Calculated properties

Q: What does r²SCAN give for orthorhombic BaLa2ScO5 (Immm)?
A: The real relative permittivity (n² − k²) at 633 nm is 3.2 and the ε_2 at 633 nm is 1.8.

Q: What does r²SCAN give for tetragonal Mg2Pt9Bi (P4/mmm)?
A: The real relative permittivity (n² − k²) at 633 nm is -2.1 and the ε_2 at 633 nm is 37.

Q: What does r²SCAN+rVV10 give for rhombohedral GaGeSb (R-3m)?
A: The real relative permittivity (n² − k²) at 633 nm is 20 and the ε_2 at 633 nm is 9.6.

Q: What does r²SCAN+rVV10 give for monoclinic BaPdPtBi2 (P21/m)?
A: The real relative permittivity (n² − k²) at 633 nm is -1.4 and the ε_2 at 633 nm is 12.